Simulation summary

1. BaCu9Ge4 (101) (#140), outermost layer a half-occupied layer of Ba, subsurface Cu2Ge: r2SCAN mean surface energy 1.22 J/m², mean tensile surface stress averaged over directions 1.0 N/m
2. Sc6Pd5Ge (011) (#71), outermost layer Pd, subsurface Sc, Pd, Sc, Pd, Sc, Pd, Sc and Pd and, on the other side, outermost layer Sc, subsurface Ge: r2SCAN mean surface energy 1.53 J/m², mean tensile surface stress averaged over directions 0.7 N/m
3. WBe12 (110) (#139), outermost layer 2 Be, subsurface 2 Be and 2 Be and, on the other side, outermost layer 2 Be, subsurface 2 Be and WBe2: r2SCAN mean surface energy 2.46 J/m², mean tensile surface stress averaged over directions 2.4 N/m
4. In2Se5 (001) (#9), outermost layer Se, subsurface Se and In: r²SCAN+rVV10 mean surface energy 0.18 J/m², mean tensile surface stress averaged over directions 0.1 N/m